compound	symmetry	functional	result
KInO2	P63/mmc	PBEsol	Hill shear modulus 49.56 GPa; E_Hill 126.7 GPa; elastic stiffness constant C11 186.1 GPa; elastic stiffness constant C12 73.80 GPa; elastic stiffness constant C13 44.94 GPa
Cu8Co	#139	MACE-MPA-0 (machine-learned potential)	Hill shear modulus 50.75 GPa; E_Hill 135.2 GPa; elastic stiffness constant C11 221.3 GPa; elastic stiffness constant C12 60.79 GPa; elastic stiffness constant C13 119.6 GPa; elastic stiffness constant C33 164.2 GPa
chalcopyrite AISe	-	PBEsol	Hill shear modulus 14.36 GPa; E_Hill 39.59 GPa; elastic stiffness constant C11 65.63 GPa; elastic stiffness constant C12 48.75 GPa; elastic stiffness constant C13 48.35 GPa; elastic stiffness constant C33 64.57 GPa
Y2Lu2As2SbBi	#10	PET-OMat-S (machine-learned potential)	Hill shear modulus 38.02 GPa; E_Hill 95.59 GPa; highest Gamma-point phonon wavenumber of the calculated cell 185.3 cm⁻¹; mixing enthalpy with respect to P2/m Lu4As2SbBi and P2/m Y4As2SbBi 5.105 meV/atom; ν_H 0.257; longitudinal sound velocity v_l (polycrystalline) 3.863 km s⁻¹
MgCd2Hg2S5	I-4m2	PET-OMat-S (machine-learned potential)	Hill shear modulus 17.30 GPa; E_Hill 46.74 GPa; elastic stiffness constant C11 81.89 GPa; elastic stiffness constant C12 30.43 GPa; elastic stiffness constant C13 45.66 GPa; elastic stiffness constant C33 62.62 GPa
Zn3Ru6V2Nb	#71	PET-OMAD-S (machine-learned potential)	Hill shear modulus 92.89 GPa; E_Hill 245.7 GPa; highest Gamma-point phonon wavenumber of the calculated cell 265.6 cm⁻¹; mixing enthalpy with respect to Fm-3m NbRu2Zn and Fm-3m VRu2Zn 3.836 meV/atom; ν_H 0.322; longitudinal sound velocity v_l (polycrystalline) 5.874 km s⁻¹
Ga7N4P3	#160	PBEsol	Hill shear modulus 63.49 GPa; E_Hill 161.7 GPa; elastic stiffness constant C11 202.5 GPa; elastic stiffness constant C12 72.59 GPa; elastic stiffness constant C13 65.10 GPa
Al6Ni3Ti	#38	MEAM (force field)	Hill shear modulus 51.38 GPa; E_Hill 135.7 GPa; highest Gamma-point phonon wavenumber of the calculated cell 437.5 cm⁻¹; ν_H 0.320; longitudinal sound velocity v_l (polycrystalline) 6.516 km s⁻¹; polycrystalline transverse sound velocity 3.350 km s⁻¹
Au4PtPdCa	#119	MACE-MPA-0 (machine-learned potential)	Hill shear modulus 28.02 GPa; E_Hill 77.42 GPa; highest Gamma-point phonon wavenumber of the calculated cell 182.7 cm⁻¹; mixing enthalpy with respect to I4/mmm CaPd2Au4 and I4/mmm CaPt2Au4 -0.586 meV/atom; ν_H 0.382; longitudinal sound velocity v_l (polycrystalline) 3.234 km s⁻¹
Au2Ir2Rh3RuMg8	#6	PET-OMAD-S (machine-learned potential)	Hill shear modulus 62.00 GPa; E_Hill 159.3 GPa; highest Gamma-point phonon wavenumber of the calculated cell 341.2 cm⁻¹; mixing enthalpy with respect to R-3m Mg4Rh2IrAu and R-3m Mg4Ru2IrAu -2.676 meV/atom; ν_H 0.285; longitudinal sound velocity v_l (polycrystalline) 4.650 km s⁻¹
Pt2Pd4Mg2B	#139	PET-OMat-S (machine-learned potential)	Hill shear modulus 57.35 GPa; E_Hill 152.8 GPa; highest Gamma-point phonon wavenumber of the calculated cell 652.3 cm⁻¹; mixing enthalpy with respect to Fm-3m Mg2Pt6B and Fm-3m Mg2Pd6B -17.01 meV/atom; ν_H 0.332; longitudinal sound velocity v_l (polycrystalline) 4.589 km s⁻¹
K2Rh2SeS3	Cm	HSE06	Hill shear modulus 38.05 GPa; E_Hill 96.36 GPa; mixing enthalpy with respect to P-3m1 KRhSe2 and P-3m1 KRhS2 8.508 meV/atom; ν_H 0.266; longitudinal sound velocity v_l (polycrystalline) 5.102 km s⁻¹; polycrystalline transverse sound velocity 2.880 km s⁻¹
ScY3Mg2	#123	MACE-MPA-0 (machine-learned potential)	Hill shear modulus 22.80 GPa; E_Hill 57.90 GPa; elastic stiffness constant C11 60.34 GPa; elastic stiffness constant C12 24.87 GPa; elastic stiffness constant C13 38.53 GPa; elastic stiffness constant C33 54.66 GPa
NiAgCu2	R3m	MACE-MPA-0 (machine-learned potential)	Hill shear modulus 44.79 GPa; E_Hill 120.0 GPa; elastic stiffness constant C11 210.2 GPa; elastic stiffness constant C12 100.4 GPa; elastic stiffness constant C13 75.13 GPa; elastic stiffness constant C33 204.9 GPa
RuRhPtAl3	Amm2	PET-OMAD-S (machine-learned potential)	Hill shear modulus 99.35 GPa; E_Hill 255.2 GPa; ν_H 0.284; longitudinal sound velocity v_l (polycrystalline) 5.761 km s⁻¹; polycrystalline transverse sound velocity 3.164 km s⁻¹; θ_D from the mean sound velocity 442.3 K
CoSrO6At	#149	PET-MAD-S 1.6 (machine-learned potential)	Hill shear modulus 41.90 GPa; E_Hill 110.2 GPa; elastic stiffness constant C11 202.4 GPa; elastic stiffness constant C12 112.2 GPa; elastic stiffness constant C13 58.39 GPa; elastic stiffness constant C33 105.7 GPa
Sn8PtNi7	#164	PET-OMat-S (machine-learned potential)	Hill shear modulus 35.64 GPa; E_Hill 96.79 GPa; highest Gamma-point phonon wavenumber of the calculated cell 258.3 cm⁻¹; mixing enthalpy with respect to P63/mmc PtSn and P63/mmc NiSn 3.534 meV/atom; ν_H 0.358; longitudinal sound velocity v_l (polycrystalline) 4.226 km s⁻¹
Ga3Cu12Ge	#42	PET-OMAD-S (machine-learned potential)	Hill shear modulus 46.51 GPa; E_Hill 124.8 GPa; highest Gamma-point phonon wavenumber of the calculated cell 243.6 cm⁻¹; mixing enthalpy with respect to Pmmn Cu3Ge and Pmmn Cu3Ga -2.456 meV/atom; ν_H 0.342; longitudinal sound velocity v_l (polycrystalline) 4.635 km s⁻¹
MoTi3C3	#63	PET-OMAD-S (machine-learned potential)	Hill shear modulus 158.4 GPa; E_Hill 387.0 GPa; ν_H 0.221; longitudinal sound velocity v_l (polycrystalline) 8.630 km s⁻¹; polycrystalline transverse sound velocity 5.164 km s⁻¹; θ_D from the mean sound velocity 764.9 K
La2Lu4IrTe2	Amm2	MACE-MPA-0 (machine-learned potential)	Hill shear modulus 24.20 GPa; E_Hill 64.03 GPa; highest Gamma-point phonon wavenumber of the calculated cell 128.4 cm⁻¹; ν_H 0.323; longitudinal sound velocity v_l (polycrystalline) 3.124 km s⁻¹; polycrystalline transverse sound velocity 1.598 km s⁻¹
Mo4Ta5	#139	PET-OMat-S (machine-learned potential)	Hill shear modulus 69.10 GPa; E_Hill 187.5 GPa; elastic stiffness constant C11 324.7 GPa; elastic stiffness constant C12 167.0 GPa; elastic stiffness constant C13 158.2 GPa; elastic stiffness constant C33 345.8 GPa
La3Ga4	Immm	PET-MAD-S 1.6 (machine-learned potential)	Hill shear modulus 20.49 GPa; E_Hill 54.69 GPa; ν_H 0.335; longitudinal sound velocity v_l (polycrystalline) 3.627 km s⁻¹; polycrystalline transverse sound velocity 1.808 km s⁻¹; θ_D from the mean sound velocity 203.0 K
ordered Mg0.125Zn0.5Cd0.375S0.25Se0.25Te0.5	#1	MACE-MPA-0+D3(BJ) (machine-learned potential)	Hill shear modulus 17.29 GPa; E_Hill 46.64 GPa; highest Gamma-point phonon wavenumber of the calculated cell 329.2 cm⁻¹; mixing enthalpy with respect to P-4 Zn2Cd2SSeTe2 and P-4 Mg2Zn2SSeTe2 2.000 meV/atom; ν_H 0.349; longitudinal sound velocity v_l (polycrystalline) 3.792 km s⁻¹
AlB3N2P2	#8	SevenNet-0+D3(BJ) (machine-learned potential)	Hill shear modulus 32.22 GPa; E_Hill 84.46 GPa; ν_H 0.311